DFT results

Task: estimate the DFT-r2SCAN result for Pd2TeSeS2 (space group P1, #1).
Answer: volume 23.0 Å³ per atom

Task: estimate the OFR2 result for Ni2Pd8Ga (space group C2/m) (spins alternating (110) planes).
Answer: density of states within about 0.4 eV of the Fermi level 1.240 states/eV per atom and largest spin moment on one atom 0.761 μB

Task: estimate the MS1 result for NaCl-type PuAs.
Answer: energy of formation -1.16 eV per atom

Task: estimate the PET-OMAD-S (machine-learned potential) result for NiAl3 (space group Pmmm, #47) ((001) plane strained biaxially by +1.6%).
Answer: lowest optical phonon at the zone centre (negative if imaginary) 143.2 cm⁻¹

Task: estimate the DFT-PBEsol result for In2Al3As3Sb2 (space group Imm2, #44).
Answer: longitudinal speed of sound in a polycrystal 4.511 km/s, transverse speed of sound in a polycrystal 2.472 km/s and elastic Debye temperature 272.4 K

Task: estimate the DFT-r2SCAN result for HfZr5C3N3 (space group Cm, #8) ((001) plane strained biaxially by -1.2%).
Answer: longest distance from C to its first shell of neighbours 2.348 Å and strain normal to the (001) plane 0.843 %

Task: estimate the WC result for WMo4Ni (space group P3m1, #156).
Answer: density of states within about 0.2 eV of the Fermi level 1.019 states/eV per atom

Task: estimate the DFT-HSE06 result for Y2Sc2BiTe3 (space group Cmmm, #65).
Answer: calculated band gap 0.00 eV

Q: What does DFT (LDA) give for VNiGa (space group P63/mmc)?
A: The density of states within about 0.2 eV of the Fermi level is 0.949 states/eV per atom.

Task: estimate the DFT-r2SCAN result for Pb2ZnGe2O7 (space group P-421m, #113) (at 9 GPa).
Answer: median energy of the optical transitions 8.052 eV

Task: estimate the r²SCAN+D4 result for C12H6Se6 (space group C2/c, #15) (at 2 GPa).
Answer: calculated smallest direct gap 1.001 eV

Task: estimate the DFT-HSE06 result for Y2Al3Si2 (space group C2/m, #12).
Answer: density of states within about 0.2 eV of the Fermi level 0.258 states/eV per atom

Q: What does DFT-HSE06 give for YScSe2O6F2 (space group Pm, #6) (+1.6% biaxial strain parallel to (010), zero out-of-plane strain)?
A: The calculated smallest direct gap is 5.352 eV.

Task: estimate the PET-OMat-S (machine-learned potential) result for Cs2Mg2Zn6As3P3 (space group Fmm2) (Fmm2 order with 47% unlike pairs).
Answer: energy relative to the C2 order with 73% unlike pairs 3.099 meV/atom

Q: What does HSE06+D3 give for SnPt2O6 (space group C2/m, #12)?
A: The lattice constant a is 12.52 Å, the lattice constant b is 3.131 Å, the lattice constant c is 5.657 Å, the density is 9.082 g/cm³, the mean distance to the nearest neighbour is 2.018 Å and the β of the conventional cell is 94.21 °.

Task: estimate the DFT-HSE06 result for CrVO4 (space group C2/m, #12).
Answer: largest spin moment on one atom 2.501 μB
Measurements on CrVO4 (CrVO4 type, Cmcm) find an ordered moment of 2.1 μB (for Cr, neutron diffraction).

Q: What does AK13 give for MgCrF5 (space group C2/c) (on the lattice of MnCrF5)?
A: The net moment is 0.43 μB per atom.

Q: What does WC give for CuNiS2 (space group P63/mmc, #194)?
A: The density of states within about 0.2 eV of the Fermi level is 0.604 states/eV per atom.

Q: What does r²SCAN+rVV10 give for Sn4S6TeSe (space group Pm, #6) (remark: doubtful: it includes the strain energy of another functional's geometry)?
A: The energy of formation is -0.37 eV per atom.

Q: What does DD-r²SCANH give for C10Cl8 (space group P21/c, #14)?
A: The calculated band gap is 4.18 eV.

Q: What does DFT-r2SCAN give for Mn2Co3Au3 (space group Pmmm, #47) (remark: without LO-TO splitting)?
A: The top optical phonon is 238 cm⁻¹.

Q: What does DFT-HSE06 give for CrRuP (space group Pnma, #62) ((001) plane strained biaxially by +1.6%)?
A: The calculated smallest direct gap is 0.416 eV and the largest spin moment on one atom is 3.368 μB.

Task: estimate the DFT (LDA) result for La6YSe8 (space group Fm-3m).
Answer: energy of formation -2.02 eV per atom

Q: What does DFT (LDA) give for LaRhSi2 (space group Cmcm, #63)?
A: The density of states within about 0.2 eV of the Fermi level is 0.560 states/eV per atom.